First-principles data

Q: What does rSCAN give for an ultrathin sheet of ZrSn2SeS5 (remark: doubtful: it includes the strain energy of another functional's geometry)?
A: The alloy formation energy referenced to the corresponding ZrSn2S6 and ZrSn2Se6 sheets is -5.231 meV atom⁻¹.